Calculated properties

hexagonal Cr-Rh compound CrRh<sub>2</sub> in P6<sub>3</sub>/mmc ((11-20)-plane biaxial strain: -1%) was studied in SevenNet-l3i5 (machine-learned potential), where its mean atomic volume equals 13.4 Å^3/atom.